r²SCAN+D3(BJ) run on Ga₃AlBAs₅ (Imm2), (100) face, 3.8 Å thick film finished: E_surf = 0.72 J m⁻²